Calculated properties

In$_{6}$N$_{5}$P (P3m1, #156); LAK; DOS near E$_{F}$ (about ±0.4 eV) 0.051 states/eV per atom